compound	symmetry	system	theory	elastic strain energy [meV/atom]	uniaxial stress (+ tensile, − compressive) [GPa]
CuNbO3	#167	under uniaxial strain of -3.6% in the [1-100] direction, other dimensions fixed	PET-OMat-S (machine-learned potential)	15.60	-12.46